Task: estimate the rev-vdW-DF2//r2SCAN+rVV10 result for tetrakis(dimethylamido)hafnium adsorbed on a full inhibitor layer of acetic acid (bound by AcOH + OH* → C2H3O2* + H2O; 5.4 per nm²), less one molecule per cell, on a-Al2O3 (7.2 OH/nm²) (1.11 nm² cell) (remark: not checked against measurements; one patch of a glass that a learned potential made; the reference layer relaxed to a lower form; the slab has a lower form).
Answer: molecular adsorption energy (negative if bound) -0.88 eV

Q: What does r²SCAN give for an O atom (bonded to 1 In and 3 Zn at 1.97 to 2.16 Å) in amorphous In-Ga-Zn oxide (In:Ga:Zn = 2:1:1) (defect-free, quenched sample 5) (remark: such values missed their lab check; a learned potential made the glass)?
A: The quadrupole coupling C_Q of ¹⁷O is 3.05 MHz and the field-gradient asymmetry η is 0.51.

Task: estimate the r²SCAN result for an O atom (neighbours Ga at 1.87 Å (which has 4 O), Ga at 1.91 Å (4 O), Ga at 1.98 Å (4 O); H at 2.28 Å; 2.28 Å from the defect) at interstitial H (charge 0; as H on metal; nearest metals Ga at 2.1 Å, Ga at 2.5 Å, In at 2.5 Å, Ga at 2.6 Å and Ga at 3.1 Å) in non-crystalline In-Ga oxide of metal composition In:Ga = 1:2 (remark: a learned potential made the glass; this form is never the stable one in HSE06).
Answer: net s spin on the atom (in its PAW sphere) 0.004 electrons and net p spin on the atom (in its PAW sphere) 0.061 electrons

Q: What does HSE06 on r2SCAN geometries give for an In atom (neighbours O at 2.07, 2.16, 2.16, 2.25 and 2.25 Å; nearest metal Ga at 2.97 Å; 2.15 Å from the defect) at an O vacancy (charge +1; the missing O was bonded to 3 In; nearest metals In at 1.8 Å, In at 2.0 Å, In at 2.2 Å, Zn at 3.2 Å and Zn at 3.4 Å) in amorphous InGaZnO4 with a low mass density of 4.75 g cm⁻³ (remark: a learned potential made the glass; this form is never the stable one in HSE06)?
A: The net s spin on the atom (in its PAW sphere) is 0.005 electrons, the net p spin on the atom (in its PAW sphere) is 0.003 electrons and the net d spin on the atom (in its PAW sphere) is 0.004 electrons.

Q: What does r²SCAN give for the Σ51 (551)[1-10] symmetric tilt grain boundary in bcc W (remark: this method missed its lab check)?
A: The grain boundary energy is 2.351 J/m² and the excess volume per area is 0.25 Å.

Q: What does r2SCAN on HSE06 geometries give for a nearest-neighbor H_i–H_i pair in monoclinic hafnium oxide (charge +1, spin 1/2, about C1 symmetry, nucleus: Hf with 7 O at 2.10 to 2.23 Å and 1 H at 2.37 Å, with the most spin) (remark: this charge is never the stable one)?
A: The net spin on the atom (in its Voronoi cell) is 0.276 electrons.

Q: What does r²SCAN give for an H atom (of a hydroxyl; nearest O at 1.005 and 1.65 Å; its O has Ga at 1.86 Å (which has 4 O), Zn at 1.91 Å (4 O)) at interstitial H (charge +1; as a hydroxyl; nearest metals Zn at 2.4 Å, Ga at 2.5 Å, Zn at 2.6 Å, Zn at 2.8 Å and Zn at 2.9 Å) in amorphous mixed oxide of indium, gallium and zinc in the atomic proportions 1:3:6 (remark: such values missed their lab check, which had only other elements; a learned potential made the glass)?
A: The quadrupole coupling C_Q of ²H is 0.181 MHz and the field-gradient asymmetry η is 0.11.

Q: What does HISS give for a nearest-neighbor Ge_Si–V_N pair in beta-silicon nitride (on the N site with 3 Si neighbours at a mean 1.73 Å, net spin 0 μB at charge +1 and 1 μB at charge 0, in a metastable form at charge +1) (remark: such values missed their lab check)?
A: The emission width at 0 K (electron capture at charge +1) is 0.65 eV and the emission width at 0 K (hole capture at charge 0) is 0.54 eV.

Q: What does RPBE on rescaled PBEsol geometries give for the O adatom on the (111) surface of rhodium (Rh) in Fm-3m, cubic (unreconstructed, with the A step (close-packed, with a square microfacet), on the vicinal (557) surface with terraces 13.1 Å wide, one O per 8.0 Å of step, with O at the step, bonded to 2 Rh of the step's edge) (remark: not checked against measurements)?
A: The energy relative to its best terrace site is -0.27 eV.

Q: What does r2SCAN+rVV10 give for one Cs atom on free-standing monolayer 1H-MoS2 with two S vacancies, one in each face and as close as they can be (where it lands) (remark: this method missed its lab check)?
A: The distance from the sheet's mid-plane is 3.72 Å.

Task: estimate the PBEsol ΔSCF on r2SCAN+rVV10 geometries result for an O atom (in AlCl3HHfO2; bonded to Al and Hf) of the adsorbed product of the step Al-O-H* + HfCl4 → Al-O-HfCl3* + HCl (earlier: AlMe3 monomer binds at O-H and loses Me as CH4, then H2O replaces the grafted group's Me with OH, releasing CH4 (twice)) on α-cristobalite SiO2(101) surface with 4.9 single silanol groups per nm² (coverage 0.61 per nm²) (remark: its lab check passed, but had no case like this; the product may have lower forms).
Answer: core-level O 1s binding energy (from the vacuum level of the adsorbate-free surface, calibrated to one measured line) 536.64 eV and core-level O 1s binding-energy shift (relative to the substrate's own line) -1.30 eV

Q: What does r2SCAN+rVV10 give for HfCl4 on clean tetragonal SrTiO3(001) with an outermost TiO2 layer (coverage 0.83 per nm², intact) (remark: the real surface's reconstruction is left out)?
A: The shortest bond from adsorbate Hf to surface Sr is 3.17 Å, the shortest bond from adsorbate Cl to surface Ti is 2.39 Å, the shortest bond from adsorbate Hf to surface O is 2.11 Å and the largest change in Hf-Cl bond length on adsorption is 0.411 Å.

Q: What does RPBE//rev-vdW-DF2 give for MoO2 adsorbed on Mo(321) (remark: the same calculation in rev-vdW-DF2 missed its lab check)?
A: The adsorption energy (negative if bound) is -6.19 eV and the formation energy (against Mo(s), H2O(g) and H2(g)) is -2.60 eV.

Q: What does B3LYP-D4/C-PCM give for the second Si–N cleavage intermediate of Si(NH2)(OH)2-NHSiH3 (SiN_x cluster model) in water with OH⁻ as the attacking species (3 further explicit waters, etchant at 1 mol/L, associative path; at this point: adduct)?
A: The Si-N distance (bond to the leaving group) is 1.755 Å.

Task: estimate the r2SCAN + T-matrix and Boltzmann transport result for a B_N center in aluminum nitride (AlN) (charge -2, no free-carrier scattering, 1e20 defects/cm³, averaged over directions) (remark: this method missed its lab check on dopants that give free carriers; the change in the bonds probably reaches beyond the atoms calculated).
Answer: lattice thermal conductivity at 300 K (with only the defect's mass change) 342 W/(m K)

Task: estimate the B2GP-PLYP-D3(BJ)//ωB97X-D3(BJ) result for the gas-phase dissociation AuF3 → AuF2 + F (remark: not checked against measurements; an electronic state is unsure).
Answer: bond dissociation energy at 0 K 1.75 eV

Q: What does HSE give for interstitial O in a non-crystalline In-Ga-Zn mixed oxide (In:Ga:Zn = 1:1:2 by moles of metal) (at a site where it rests at charge 0 as a peroxide ion, with O bonded to Ga at 1.89 Å, Ga at 1.97 Å, and O bonded to Zn at 2.10 Å, In at 2.14 Å) (remark: a learned potential made the glass; not checked against measurements, and a related check on crystals missed; a single hole may be bound too weakly; one site in one model)?
A: The transition level below conduction band (0/-1) is 0.75 eV and the transition level above valence band (0/-1) is 1.82 eV.

Q: What does ωB97M-V/SMD//B3LYP-D4 give for the second transition state of Ge-Si bond rupture in the wet etching of SiGe by aqueous HF2⁻ (cluster model Ge(SiH3)(OH)2-SiH3) (2 further explicit waters, etchant at 1 mol/L, associative path; at this point: Ge-Si breaks and 2 H transfers)?
A: The Ge-Si Wiberg bond order (bond to the leaving group) is 0.12, the intrinsic atomic orbital charge on the central Ge is 1.32 e and the intrinsic atomic orbital charge on the leaving Si is -0.27 e.

Task: estimate the PBEsol on r2SCAN+rVV10 geometries result for a freestanding MgO thin film with (100) surfaces and 8 cation layers derived from the Fm-3m rocksalt structure (2×2 cell, with 2 HCl taken up on each face per 35 Å² cell) (remark: not checked against measurements; sensitive to the arrangement of H).
Answer: magnitude of the difference between its faces' vacuum levels 1.53 eV

Q: What does RPBE give for F on Si's site in TiSi2 in Fddd (with a the shortest axis and c the longest) (remark: not checked against measurements)?
A: The formation energy relative to that of F's most stable site (extreme Ti-rich limit, where a native defect costs no energy) is 0.00 eV, the formation energy relative to that of F's most stable site (extreme Si-rich limit, where a native defect costs no energy) is 1.70 eV and the formation energy relative to that of F's most stable site (chemical potentials midway between their two extremes) is 0.00 eV.

Q: What does rev-vdW-DF2 give for surface-bound cyclo-CH2CH2CH2CHCH on Si-terminated, (210)-oriented TiSi (unit cell with b < c < a) (remark: this method missed its lab check on binding energies)?
A: The harmonic free energy of adsorption at 10 Pa (200 °C) is 0.42 eV, the harmonic free energy of adsorption at 10 Pa (300 °C) is 0.67 eV and the harmonic free energy of adsorption at 10 Pa (400 °C) is 0.92 eV.

Q: What does GGA-PBEsol give for B1-phase AlN with Nd occupying 8.33% of cation sites (stress-free, one quasi-random Al44Nd4N48 cell) (remark: not checked against measurements)?
A: The lattice constant a is 4.188 Å.

Task: estimate the binary-encounter-Bethe (BEB) theory on Hartree-Fock orbitals with an ωB97M-V threshold result for gaseous SbH2(OiPr) (name: dihydrido(isopropoxo)antimony) (remark: not checked against measurements).
Answer: total electron-impact ionization cross section at 70 eV 14.3 Å², total electron-impact ionization cross section at 100 eV 13.8 Å², total electron-impact ionization cross section at 200 eV 10.9 Å², total electron-impact ionization cross section at 500 eV 6.32 Å² and total electron-impact ionization cross section at 1000 eV 3.82 Å²

Task: estimate the transition-state theory with Eckart tunneling on ωB97M-V//ωB97X-D3(BJ) result for the gas-phase reaction ScBr3 + HCOOH → Sc(HCOO)Br2 + HBr (remark: this method missed its lab check on rates; in ωB97M-V at 300 °C it's limited by collisions, so only an upper bound; overstated, as the saddle lies below the reactants).
Answer: log10 of the reaction probability per collision (100 °C, high-pressure limit) 0.0, log10 of the reaction probability per collision (200 °C, high-pressure limit) 0.0, log10 of the reaction probability per collision (300 °C, high-pressure limit) -0.1 and log10 of the reaction probability per collision (400 °C, high-pressure limit) -0.4

Q: What does r2SCAN+rVV10//rev-vdW-DF2 give for the surface step TaI2* + H* ⟶ TaI* + HI* on Al3Ta(110) terminated by Al (remark: the same calculation in rev-vdW-DF2 missed its lab check; no saddle, and the path may rise further)?
A: The energy of the proposed path's top above the separately adsorbed reactants is 2.06 eV.

Q: What does r2SCAN + T-matrix and Boltzmann transport give for a Li_i center in β-gallium oxide (charge +1, no free-carrier scattering, 1e20 defects/cm³, averaged over directions) (remark: this method missed its lab check on dopants that give free carriers; the defect's scattering is probably a little low)?
A: The lattice thermal conductivity at 300 K (free paths limited by boundaries to 20 nm) is 5.53 W/(m K), the lattice thermal conductivity at 300 K (free paths limited by boundaries to 100 nm) is 8.79 W/(m K) and the lattice thermal conductivity at 300 K (free paths limited by boundaries to 1000 nm) is 13.3 W/(m K).

Q: What does PBEsol ΔSCF on r2SCAN+rVV10 geometries give for a Ru atom (in C9H10O3Ru; bonded to 4 C and O, and to 2 Ru of the surface) of reacted tricarbonyl(2,3-dimethylbutadiene)ruthenium (split into C8H10O2Ru (on Ru) and CO (on Ru)) on adsorbate-free Ru(0001) (coverage 0.99 per nm²) (remark: not checked against measurements; other products may be lower; less sure for a transition metal in a compound)?
A: The core-level Ru 3d5/2 binding-energy shift (relative to Ru bonded to 7 C in gaseous Ru(dmbd)(CO)3, after adding the adsorbate-free surface's work function) is -1.88 eV.

Task: estimate the DD-PBE0 on HSE06 geometries result for a nearest-neighbor In_Si–Si_i pair in silicon (Si) (charge 0, spin 1/2, about Cs symmetry, nucleus: Si with 6 Si at 2.46 to 2.80 Å and 1 In at 2.52 Å, part of the defect and with the most spin) (remark: probably depends on the cell's size).
Answer: net spin on the atom (in its Voronoi cell) 0.137 electrons

Task: estimate the HSE06 on r2SCAN geometries result for an In atom (bonded to 6 O; to 5 O without the defect; 3.45 Å from the defect) at interstitial H (charge -1; as a hydroxyl; nearest metals Zn at 2.3 Å, Zn at 2.4 Å, In at 2.7 Å, In at 2.7 Å and In at 3.1 Å) in amorphous mixed oxide of indium, gallium and zinc in the atomic proportions 5:1:6 (remark: such values missed their lab check, which had only other elements; a learned potential made the glass; metals trap two of the electrons, and in HSE06 such forms are almost never as stable as charge +1; includes a lasting rearrangement of the glass).
Answer: quadrupole coupling C_Q of ¹¹⁵In -349 MHz

Q: What does r²SCAN give for a nearest-neighbor C_N–V_N pair in c-boron nitride (in its lowest form at each charge) (remark: not checked against measurements)?
A: The transition level above valence band (+2/+1) is 0.58 eV, the pressure coefficient of the transition level's height above the valence band (+2/+1) is -15 meV/GPa and the pressure coefficient of the transition level's depth below the conduction band (+2/+1) is 19 meV/GPa.

Task: estimate the RPBE//r2SCAN+rVV10 result for the reaction H* + H* → H2(g) (recombinative desorption) at two neighbouring top atoms (Ga-H and Ga-H) on hydrogen-terminated GaN(0001) surface (H on three top atoms in four, 1.05 nm² cell) (remark: r2SCAN+rVV10 missed its lab check on barriers).
Answer: activation barrier 2.34 eV and reverse barrier (from the adsorbed products) 0.30 eV

Q: What does r²SCAN give for grain-boundary Mn in fcc Cu (Σ27 symmetric tilt, (115) plane, [1-10] axis) (substituting on the most compressed Cu site, one solute atom per 1.00 nm²) (remark: this method missed its lab check)?
A: The segregation energy from a substitutional site in bulk Cu (negative if bound) is 0.18 eV.